First-principles data

Within r²SCAN, ScAlBi2O6 (space group Cm) is found to have a density of 7.365 g cm⁻³, a mean nearest-neighbour distance of 1.990 Å, a lattice constant a of 10.29 Å, a unit-cell parameter b of 3.961 Å, a length of lattice vector c of 6.554 Å and a β angle of the conventional unit cell of 98.38 °.

tetragonal LiCd₂AlSe₄ (space group I4̄2m) was studied in LDA (VWN), where its computed energy band gap equals 1.44 eV.